Calculated properties

- tetragonal SrIn8 [I4/mmm], (1 0 0) surface plane, 9.8 Å film: r²SCAN (remark: doubtful: the cells may differ in a second way, such as a distortion that only some of them made, so their differences needn't come from the stated change) D(E) averaged from about 0.2 eV below to about 0.2 eV above E_F 0.466 states/eV per atom
- tetragonal TiNi3Zn2 [P4/mmm], (1 1 0) surface plane, 7.7 Å film: GAM D(E) averaged from about 0.2 eV below to about 0.2 eV above E_F 0.733 states/eV per atom
- MgPd2Sb [Fm-3m]: HSE03+SOC D(E) averaged from about 0.2 eV below to about 0.2 eV above E_F 0.266 states/eV per atom, Fermi-surface average of v_F 9.673 10⁵ m/s
- tetragonal La5PtZn4 [P4/mmm], (1 1 0) surface plane, 7.8 Å film: HSE D(E) averaged from about 0.2 eV below to about 0.2 eV above E_F 0.650 states/eV per atom
- monoclinic Ag2Cu3Al2 [C2/m], (0 0 1) surface plane, 20.8 Å film: GGA-PBEsol D(E) averaged from about 0.2 eV below to about 0.2 eV above E_F 0.284 states/eV per atom
- monoclinic TaNb6Mo2 [C2/m], (1 0 0) surface plane, 9.7 Å film: r²SCAN+SOC D(E) averaged from about 0.2 eV below to about 0.2 eV above E_F 0.941 states/eV per atom
- hexagonal Hf2Mn3Ga [P6_3/mmc], (10-10) surface plane, 12.7 Å film: GGA-PBEsol D(E) averaged from about 0.2 eV below to about 0.2 eV above E_F 0.963 states/eV per atom, near-E_F spin polarization 4.06 %, max. atomic spin moment m_s 3.095 μB
- TiNi5, film with its surfaces parallel to the (010) planes, about 10 Å thick, with Cu for the outermost Ni: optB86b-vdW D(E) averaged from about 0.2 eV below to about 0.2 eV above E_F 0.830 states/eV per atom
- tetragonal YbAg2Si2 [I4/mmm]: HSE D(E) averaged from about 0.2 eV below to about 0.2 eV above E_F 0.246 states/eV per atom
- monoclinic Ta2Pd4Au3 [C2/m]: r²SCAN D(E) averaged from about 0.2 eV below to about 0.2 eV above E_F 0.303 states/eV per atom
- LaRhGe [C2/m]: WC D(E) averaged from about 0.2 eV below to about 0.2 eV above E_F 0.484 states/eV per atom
- rhombohedral ZnInF6 [R-3], (11-20) surface plane, 13.2 Å film: HSE D(E) averaged from about 0.2 eV below to about 0.2 eV above E_F 0.503 states/eV per atom
- MgGa5 [C2/m], (110) surface, 3.7 Å film: GGA-PBEsol D(E) averaged from about 0.2 eV below to about 0.2 eV above E_F 0.493 states/eV per atom
- tetragonal CoCu2 [I4/mmm], (0 0 1) surface plane, 11.0 Å film: r²SCAN D(E) averaged from about 0.2 eV below to about 0.2 eV above E_F 0.711 states/eV per atom, near-E_F spin polarization -58.18 %, max. atomic spin moment m_s 1.882 μB
- tetragonal V4MoPt5 [P4/mmm]: GGA-PBEsol D(E) averaged from about 0.2 eV below to about 0.2 eV above E_F 0.737 states/eV per atom, modulus of rigidity (Hill average) 158.0 GPa, Young's modulus E in the Hill approximation 398.3 GPa, elastic modulus C11 588.9 GPa, elastic modulus C12 82.07 GPa, elastic modulus C13 171.6 GPa
- tetragonal HfCuSiAs [P4/nmm], (1 0 0) surface plane, 7.2 Å film: r²SCAN+SOC D(E) averaged from about 0.2 eV below to about 0.2 eV above E_F 0.406 states/eV per atom
- tetragonal Zr3Pd2Al [P4/mmm], (1 1 0) surface plane, 8.5 Å film: r²SCAN D(E) averaged from about 0.2 eV below to about 0.2 eV above E_F 1.126 states/eV per atom
- CaMg5Ga2 [Immm], (100) surface, 10.1 Å film: r²SCAN+SOC (remark: doubtful) D(E) averaged from about 0.2 eV below to about 0.2 eV above E_F 0.379 states/eV per atom
- tetragonal Sr2Ca [I4/mmm], (1 1 0) surface plane, 5.8 Å film: HSE D(E) averaged from about 0.2 eV below to about 0.2 eV above E_F 1.003 states/eV per atom
- hexagonal Sc4InSnC2 [P-6m2], (11-20) surface plane, 5.0 Å film: r²SCAN+SOC (remark: doubtful) D(E) averaged from about 0.2 eV below to about 0.2 eV above E_F 0.244 states/eV per atom
- Fe2PtNi [I4/mmm], (100) surface, 5.5 Å film: BEEF-vdW D(E) averaged from about 0.2 eV below to about 0.2 eV above E_F 1.028 states/eV per atom, near-E_F spin polarization -67.21 %, max. atomic spin moment m_s 3.064 μB
- tetragonal CaMnRuGe2 [I-4m2], (1 0 0) surface plane, 6.0 Å film: GGA-PBEsol D(E) averaged from about 0.2 eV below to about 0.2 eV above E_F 0.610 states/eV per atom, near-E_F spin polarization -9.32 %, max. atomic spin moment m_s 3.193 μB
- TiMo2Al2, film with its surfaces parallel to the (100) planes, about 10 Å thick (on the ordered crystal's own axes), with Pt for the outermost Al: HSE D(E) averaged from about 0.2 eV below to about 0.2 eV above E_F 0.563 states/eV per atom
- tetragonal Pt3CuAl2 [P4/mmm], (1 1 0) surface plane, 4.0 Å film: r²SCAN (remark: doubtful) D(E) averaged from about 0.2 eV below to about 0.2 eV above E_F 0.304 states/eV per atom